Relaxed structures from a DFT study of Si on Ga's site at the P core of the 90° Shockley partial in GaP (F-43m)

They can include metastable forms and reference structures, such as a clean host or a free molecule. Learned potentials proposed many of the starting structures, and made any amorphous part.

The defect in the dipole's cell (Ga287P288Si, charge +1), relaxed in r2SCAN:
576
Lattice="18.8726 -18.9398 0.0166 21.1277 18.9398 -0.0294 0 0 15.4207" pbc="T T T"
Ga 21.851 -15.376 0.01
Ga 17.311 -12.214 0.008
P 10.562 -9.865 0.025
P 17.279 -9.852 0.007
Ga 19.511 -9.068 0.006
P 19.548 -6.704 0.006
P 26.163 -6.715 0.002
Ga 28.379 -5.961 0.022
Ga 8.265 -5.875 0.016
Ga 15.103 -5.899 0.001
Ga 21.776 -5.914 0.003
P 28.448 -3.587 0.019
P 34.829 -3.639 -0.005
P 8.175 -3.515 0.013
P 21.9 -3.548 0.001
Ga 3.653 -2.752 0.014
Ga 17.5 -2.755 0
P 17.838 -0.406 0.001
Ga 1.037 0.401 0.019
Ga 7.59 0.391 0.049
P 34.083 2.723 -0.001
P 20.338 2.761 -0.004
P 13.814 2.885 -0.009
Ga 16.005 3.605 0
Ga 22.575 3.565 -0.007
P 16.074 5.949 0.006
P 22.683 5.925 -0.002
P 29.43 5.869 0.035
Ga 18.278 6.719 -0.002
Ga 24.92 6.708 0.002
Ga 31.678 6.681 0.004
P 11.668 9.048 -0.01
P 18.296 9.073 0.002
P 24.955 9.074 -0.001
Ga 13.876 9.806 0.027
Ga 20.503 9.869 -0.004
Ga 27.19 9.87 0.009
P 20.461 12.233 -0.007
P 27.164 12.237 -0.007
Ga 16.044 12.942 -0.004
Ga 22.678 13.023 -0.011
P 22.561 15.385 -0.021
Ga 18.123 16.148 -0.026
P 3.284 -0.399 0.071
Ga 29.406 3.484 0.085
P 13.85 12.157 0.069
Ga 30.672 -2.891 0.233
Ga 13.39 0.585 0.231
P 31.294 -0.583 0.788
Ga 11.165 0.582 1.292
P 33.388 -0.593 1.694
P 11.774 -3.428 1.788
P 10.554 2.828 1.824
P 16.332 -16.159 1.923
Ga 18.557 -15.361 1.935
P 18.43 -13.008 1.934
P 25.042 -12.982 1.913
Ga 13.914 -12.255 1.937
Ga 20.652 -12.221 1.933
P 13.91 -9.87 1.934
P 20.615 -9.862 1.931
P 27.219 -9.861 1.916
Ga 16.156 -9.069 1.937
Ga 22.83 -9.069 1.931
Ga 29.44 -9.144 1.929
P 29.432 -6.805 1.937
P 16.197 -6.697 1.941
P 22.859 -6.711 1.929
P 9.452 -6.631 1.938
Ga 18.445 -5.914 1.935
Ga 25.075 -5.939 1.927
Ga 11.712 -5.813 1.873
P 25.169 -3.575 1.922
P 4.822 -3.527 1.947
P 18.574 -3.549 1.939
Ga 27.38 -2.823 1.938
Ga 14.127 -2.697 1.903
Ga 20.821 -2.748 1.925
P 27.711 -0.462 1.865
P 21.149 -0.394 1.907
Ga 23.41 0.408 1.857
Ga 37.734 0.43 1.872
P 4.072 2.764 1.92
P 17.044 2.76 1.927
P 23.698 2.761 1.911
Ga 32.822 3.409 1.919
Ga 25.973 3.529 1.918
Ga 6.244 3.611 1.889
Ga 19.256 3.556 1.927
Ga 12.717 3.667 1.898
P 32.799 5.816 1.929
P 19.361 5.918 1.927
P 26.053 5.901 1.924
P 12.764 5.995 1.925
Ga 8.37 6.738 1.873
Ga 14.979 6.711 1.934
Ga 21.578 6.717 1.926
P 21.612 9.082 1.925
P 28.334 9.071 1.938
Ga 17.188 9.836 1.931
Ga 23.838 9.876 1.925
P 17.149 12.193 1.929
P 23.81 12.242 1.919
Ga 19.343 13.002 1.923
Ga 26.04 13.048 1.923
P 19.227 15.371 1.907
Ga 21.425 16.171 1.906
P 21.081 18.532 1.917
Ga 9.44 -9.025 1.952
Ga 31.628 -6.065 2.041
Ga 33.759 -2.95 1.951
Ga 7.058 -2.683 1.979
P 14.64 -0.382 1.977
Ga 4.445 0.408 1.978
Ga 16.837 0.395 1.952
Ga 28.305 6.683 1.963
P 14.984 9.056 1.95
P 6.729 -0.329 2.099
P 30.479 2.656 2.068
P 31.59 -3.719 2.181
Ga 29.851 0.371 2.39
P 11.317 -0.349 3.521
Ga 26.602 0.386 3.746
Si 34.299 0.365 3.726
Ga 26.118 -9.115 3.848
P 12.815 -6.633 3.833
Ga 24.118 -2.767 3.846
Ga 10.759 -2.642 3.768
P 24.397 -0.408 3.82
P 36.517 -0.385 3.751
Ga 1.07 0.411 3.838
P 34.065 2.648 3.832
P 13.745 2.763 3.813
P 7.282 2.887 3.837
Ga 15.952 3.542 3.849
Ga 36.328 3.537 3.821
Ga 22.588 3.56 3.843
Ga 9.48 3.653 3.768
P 22.695 5.927 3.848
P 9.467 5.993 3.795
Ga 11.671 6.739 3.85
Ga 24.933 6.718 3.85
P 24.975 9.093 3.849
P 20.456 12.218 3.847
P 27.219 12.294 3.846
Ga 22.67 13.011 3.843
P 22.55 15.372 3.832
Ga 18.106 16.153 3.826
P 19.652 -16.17 3.863
Ga 21.863 -15.374 3.867
P 15.059 -13.043 3.861
P 21.747 -13.019 3.861
Ga 17.303 -12.237 3.861
Ga 23.953 -12.229 3.855
P 10.561 -9.869 3.872
P 17.275 -9.872 3.86
P 23.91 -9.876 3.856
Ga 19.508 -9.079 3.858
Ga 12.794 -9.024 3.853
P 26.118 -6.773 3.855
P 19.548 -6.716 3.857
Ga 28.336 -6.093 3.864
Ga 15.083 -5.872 3.865
Ga 21.773 -5.918 3.855
Ga 8.338 -5.769 3.872
P 28.328 -3.77 3.852
P 34.841 -3.652 3.882
P 21.895 -3.556 3.85
P 15.182 -3.503 3.873
P 8.358 -3.357 3.874
Ga 3.634 -2.762 3.864
Ga 17.474 -2.739 3.864
P 3.292 -0.404 3.861
P 17.833 -0.391 3.913
Ga 13.529 0.385 3.886
Ga 20.086 0.404 3.865
P 27.071 2.718 3.871
P 20.35 2.761 3.85
P 16.046 5.904 3.86
P 29.422 5.867 3.918
Ga 18.256 6.691 3.854
Ga 31.675 6.677 3.853
P 11.663 9.076 3.857
P 18.284 9.051 3.856
Ga 13.883 9.792 3.886
Ga 20.493 9.854 3.853
Ga 27.216 9.906 3.858
P 13.865 12.132 3.928
Ga 16.05 12.925 3.868
Ga 29.386 3.485 3.979
Ga 30.44 -2.926 4.104
Ga 7.727 0.58 4.098
P 29.873 -0.618 4.644
Ga 9.947 0.574 5.163
P 27.802 -0.604 5.517
P 33.436 -0.447 5.632
Ga 37.719 0.42 5.72
P 10.521 2.821 5.679
Ga 12.724 3.572 5.748
Ga 8.374 6.731 5.738
P 21.099 18.541 5.719
P 16.309 -16.169 5.79
Ga 18.543 -15.373 5.79
P 18.421 -13.017 5.792
P 25.041 -12.981 5.795
Ga 13.95 -12.215 5.79
Ga 20.645 -12.229 5.789
P 20.607 -9.869 5.788
P 27.222 -9.862 5.776
P 13.927 -9.844 5.776
Ga 16.17 -9.06 5.785
Ga 22.822 -9.078 5.782
Ga 29.436 -9.122 5.803
Ga 9.44 -9.029 5.799
P 29.432 -6.781 5.812
P 16.209 -6.696 5.78
P 22.846 -6.722 5.784
P 9.451 -6.635 5.797
Ga 25.062 -5.964 5.783
Ga 18.454 -5.914 5.784
Ga 11.709 -5.816 5.78
P 4.799 -3.553 5.784
P 18.584 -3.554 5.78
P 25.134 -3.609 5.782
P 11.761 -3.426 5.778
Ga 27.34 -2.914 5.763
Ga 33.739 -2.853 5.777
Ga 20.829 -2.753 5.78
Ga 7.02 -2.697 5.782
Ga 14.085 -2.677 5.823
P 21.16 -0.4 5.786
Ga 4.29 0.4 5.818
Ga 16.684 0.403 5.833
Ga 23.387 0.418 5.766
P 4.066 2.768 5.782
P 17.024 2.757 5.782
P 23.682 2.77 5.779
Ga 19.25 3.545 5.775
Ga 32.909 3.527 5.821
Ga 6.248 3.611 5.787
Ga 25.942 3.556 5.774
P 12.752 5.929 5.763
P 19.357 5.911 5.781
P 26.042 5.92 5.785
P 32.849 5.894 5.77
Ga 14.962 6.688 5.79
Ga 21.577 6.707 5.776
Ga 28.291 6.707 5.821
P 14.978 9.039 5.81
P 21.61 9.072 5.778
P 28.329 9.086 5.793
Ga 17.186 9.818 5.786
Ga 23.836 9.863 5.776
P 17.156 12.173 5.788
P 23.802 12.228 5.77
Ga 19.344 13.005 5.77
Ga 26.03 13.029 5.768
P 19.228 15.379 5.757
Ga 21.429 16.177 5.756
Ga 31.637 -6.048 5.867
P 31.606 -3.697 5.949
P 6.477 -0.383 5.856
P 14.39 -0.325 5.942
P 30.674 2.713 5.922
Ga 31.265 0.429 6.212
P 9.793 -0.374 7.371
Ga 10.403 -2.666 7.616
P 24.548 -0.406 7.634
Ga 26.847 0.391 7.589
Ga 34.548 0.393 7.572
Ga 9.496 3.625 7.623
P 19.642 -16.175 7.72
Ga 21.851 -15.376 7.722
P 15.075 -13.006 7.722
P 21.75 -13.014 7.717
Ga 17.311 -12.215 7.722
Ga 23.948 -12.19 7.71
P 10.562 -9.864 7.727
P 17.278 -9.853 7.718
P 23.922 -9.84 7.711
Ga 19.511 -9.068 7.717
Ga 26.138 -9.075 7.703
Ga 12.803 -9.049 7.708
P 12.843 -6.673 7.687
P 19.547 -6.705 7.716
P 26.159 -6.719 7.712
Ga 28.374 -5.967 7.732
Ga 8.265 -5.875 7.725
Ga 15.103 -5.899 7.71
Ga 21.775 -5.915 7.714
P 28.438 -3.596 7.726
P 34.831 -3.643 7.701
P 8.175 -3.515 7.722
P 15.23 -3.54 7.706
P 21.9 -3.549 7.711
Ga 3.654 -2.752 7.721
Ga 17.5 -2.755 7.711
Ga 24.128 -2.755 7.705
P 17.838 -0.406 7.711
P 36.736 -0.424 7.661
Ga 1.04 0.402 7.721
Ga 20.067 0.405 7.695
P 27.108 2.737 7.677
P 34.083 2.72 7.718
P 7.334 2.775 7.693
P 20.338 2.761 7.707
P 13.814 2.885 7.702
Ga 16.005 3.605 7.711
Ga 22.575 3.565 7.704
Ga 36.311 3.578 7.702
P 16.074 5.949 7.717
P 22.683 5.925 7.709
P 29.43 5.868 7.743
P 9.463 5.967 7.66
Ga 11.674 6.707 7.689
Ga 18.278 6.718 7.711
Ga 24.92 6.708 7.713
Ga 31.677 6.683 7.707
P 11.668 9.048 7.701
P 18.297 9.072 7.716
P 24.955 9.074 7.709
Ga 13.876 9.808 7.738
Ga 20.504 9.868 7.705
Ga 27.19 9.869 7.721
P 20.462 12.232 7.7
P 27.164 12.237 7.704
Ga 16.045 12.94 7.704
Ga 22.678 13.022 7.697
P 22.562 15.384 7.686
Ga 18.124 16.145 7.693
P 3.287 -0.399 7.771
Ga 7.591 0.391 7.758
Ga 29.404 3.484 7.805
P 13.849 12.159 7.781
Ga 30.654 -2.895 7.934
Ga 13.39 0.585 7.942
P 31.27 -0.598 8.433
Ga 11.165 0.582 9.002
P 33.331 -0.599 9.333
P 11.774 -3.428 9.498
P 10.554 2.828 9.534
P 16.324 -16.165 9.645
Ga 18.546 -15.364 9.649
P 18.43 -13.009 9.646
P 25.042 -12.982 9.623
Ga 20.651 -12.222 9.644
P 13.911 -9.862 9.643
P 20.615 -9.862 9.641
P 27.219 -9.862 9.626
Ga 16.158 -9.064 9.648
Ga 22.83 -9.069 9.641
Ga 29.439 -9.144 9.64
P 29.43 -6.806 9.647
P 22.859 -6.711 9.64
P 9.452 -6.631 9.647
Ga 18.446 -5.912 9.646
Ga 25.075 -5.939 9.638
Ga 11.712 -5.813 9.583
P 25.17 -3.575 9.633
P 18.575 -3.547 9.649
Ga 33.746 -2.923 9.642
Ga 27.381 -2.825 9.649
Ga 14.127 -2.697 9.613
Ga 20.822 -2.748 9.636
P 27.712 -0.463 9.579
P 21.149 -0.394 9.618
Ga 23.41 0.408 9.569
Ga 37.755 0.419 9.607
P 4.072 2.764 9.631
P 17.044 2.76 9.638
P 23.698 2.762 9.621
Ga 32.831 3.442 9.649
Ga 25.974 3.529 9.63
Ga 6.243 3.61 9.599
Ga 19.256 3.556 9.638
Ga 12.717 3.667 9.608
P 32.795 5.84 9.629
P 19.361 5.918 9.639
P 26.054 5.901 9.635
P 12.764 5.996 9.635
Ga 8.37 6.738 9.584
Ga 14.979 6.714 9.644
Ga 21.578 6.718 9.637
P 21.612 9.083 9.635
P 28.335 9.069 9.648
Ga 17.185 9.843 9.643
Ga 23.838 9.876 9.635
P 17.146 12.201 9.642
P 23.809 12.242 9.629
Ga 19.345 13 9.631
Ga 26.04 13.048 9.633
P 19.232 15.361 9.618
Ga 21.426 16.17 9.614
P 21.1 18.531 9.614
Ga 13.915 -12.245 9.651
Ga 9.441 -9.027 9.66
P 16.198 -6.694 9.651
P 4.821 -3.527 9.657
Ga 7.057 -2.684 9.688
P 14.639 -0.382 9.687
Ga 4.442 0.407 9.686
Ga 16.837 0.395 9.662
Ga 28.308 6.681 9.676
P 14.984 9.059 9.661
Ga 31.624 -6.057 9.751
P 6.728 -0.329 9.807
P 30.49 2.659 9.776
P 31.584 -3.712 9.884
Ga 29.862 0.371 10.076
P 11.316 -0.349 11.231
Ga 34.309 0.392 11.432
P 12.815 -6.63 11.544
Ga 10.758 -2.642 11.478
P 24.399 -0.407 11.531
P 36.595 -0.414 11.468
Ga 1.073 0.408 11.548
Ga 26.604 0.387 11.457
P 34.051 2.739 11.548
P 13.744 2.764 11.524
P 7.282 2.887 11.547
Ga 36.3 3.561 11.534
Ga 9.48 3.654 11.478
P 9.467 5.994 11.505
P 22.549 15.372 11.543
Ga 18.123 16.169 11.536
P 19.649 -16.173 11.574
Ga 21.858 -15.376 11.577
P 15.07 -13.019 11.571
P 21.747 -13.02 11.571
Ga 17.307 -12.223 11.571
Ga 23.952 -12.229 11.565
P 10.56 -9.864 11.583
P 17.28 -9.861 11.57
P 23.91 -9.876 11.566
Ga 19.512 -9.074 11.569
Ga 26.118 -9.115 11.558
Ga 12.795 -9.02 11.564
P 26.118 -6.773 11.566
P 19.551 -6.712 11.568
Ga 28.336 -6.092 11.574
Ga 15.083 -5.87 11.576
Ga 21.775 -5.916 11.566
Ga 8.339 -5.771 11.582
P 28.331 -3.768 11.563
P 21.897 -3.555 11.562
P 34.838 -3.618 11.586
P 15.182 -3.502 11.584
P 8.357 -3.358 11.584
Ga 3.633 -2.763 11.574
Ga 24.121 -2.766 11.557
Ga 17.474 -2.738 11.574
P 3.295 -0.404 11.571
P 17.833 -0.39 11.624
Ga 13.528 0.385 11.597
Ga 20.086 0.404 11.576
P 27.074 2.717 11.581
P 20.351 2.762 11.561
Ga 15.952 3.542 11.559
Ga 22.589 3.561 11.553
P 16.045 5.905 11.57
P 22.696 5.928 11.559
P 29.426 5.861 11.629
Ga 11.672 6.741 11.56
Ga 18.255 6.694 11.565
Ga 24.934 6.719 11.56
Ga 31.676 6.683 11.566
P 11.664 9.078 11.568
P 18.283 9.055 11.567
P 24.976 9.093 11.559
Ga 13.883 9.801 11.596
Ga 20.493 9.855 11.563
Ga 27.217 9.906 11.568
P 13.866 12.142 11.637
P 20.455 12.217 11.558
P 27.218 12.294 11.557
Ga 16.045 12.96 11.576
Ga 22.669 13.012 11.554
Ga 29.394 3.474 11.694
Ga 30.443 -2.919 11.817
Ga 7.723 0.579 11.808
P 29.887 -0.61 12.362
Ga 9.945 0.574 12.874
P 27.809 -0.601 13.224
P 33.424 -0.463 13.417
Ga 37.737 0.409 13.399
P 10.521 2.82 13.389
Ga 8.374 6.73 13.448
P 21.116 18.542 13.441
P 16.302 -16.172 13.491
Ga 18.532 -15.374 13.498
P 18.422 -13.016 13.501
P 25.04 -12.981 13.506
Ga 13.948 -12.206 13.497
Ga 20.645 -12.229 13.5
P 20.608 -9.868 13.499
P 27.221 -9.863 13.487
P 13.927 -9.837 13.488
Ga 16.171 -9.056 13.495
Ga 22.823 -9.077 13.492
Ga 29.435 -9.123 13.513
Ga 9.441 -9.031 13.513
P 29.43 -6.782 13.522
P 16.21 -6.693 13.491
P 22.848 -6.721 13.495
P 9.451 -6.636 13.509
Ga 25.064 -5.963 13.494
Ga 18.455 -5.912 13.494
Ga 11.708 -5.816 13.491
P 4.797 -3.552 13.495
P 18.585 -3.552 13.49
P 25.139 -3.608 13.494
P 11.761 -3.426 13.489
Ga 27.346 -2.91 13.473
Ga 20.83 -2.752 13.491
Ga 33.729 -2.832 13.498
Ga 7.019 -2.697 13.494
Ga 14.085 -2.677 13.533
P 21.16 -0.4 13.497
Ga 4.286 0.399 13.533
Ga 16.684 0.403 13.544
Ga 23.388 0.419 13.476
P 4.065 2.767 13.492
P 17.024 2.757 13.492
P 23.682 2.771 13.489
Ga 19.25 3.546 13.485
Ga 32.914 3.55 13.508
Ga 6.247 3.61 13.497
Ga 12.724 3.572 13.458
Ga 25.943 3.556 13.484
P 12.752 5.929 13.473
P 19.357 5.911 13.49
P 26.044 5.92 13.495
P 32.844 5.913 13.491
Ga 14.961 6.69 13.499
Ga 21.577 6.708 13.486
Ga 28.294 6.705 13.53
P 14.978 9.041 13.519
P 21.61 9.073 13.489
P 28.33 9.085 13.504
Ga 17.182 9.828 13.495
Ga 23.835 9.864 13.486
P 17.151 12.185 13.494
P 23.801 12.229 13.481
Ga 19.344 13.005 13.483
Ga 26.029 13.029 13.479
P 19.231 15.37 13.466
Ga 21.427 16.178 13.468
Ga 31.634 -6.047 13.577
P 6.474 -0.383 13.569
P 30.684 2.707 13.639
P 31.605 -3.7 13.663
P 14.389 -0.325 13.652
Ga 31.291 0.419 13.953
P 9.792 -0.374 15.083
Ga 10.402 -2.666 15.327
P 24.55 -0.406 15.343
Ga 26.85 0.392 15.292
Ga 34.56 0.398 15.278
Ga 9.495 3.624 15.334
P 19.642 -16.174 15.428
P 15.075 -13.005 15.428
P 21.75 -13.014 15.428
Ga 23.949 -12.189 15.421
P 23.923 -9.838 15.421
Ga 26.14 -9.073 15.413
Ga 12.803 -9.049 15.421
P 12.843 -6.673 15.399
P 15.23 -3.54 15.417
Ga 24.129 -2.754 15.414
P 36.745 -0.422 15.356
Ga 20.067 0.405 15.405
P 27.109 2.738 15.387
P 7.334 2.775 15.403
Ga 36.311 3.579 15.4
P 9.463 5.967 15.37
Ga 11.674 6.707 15.399
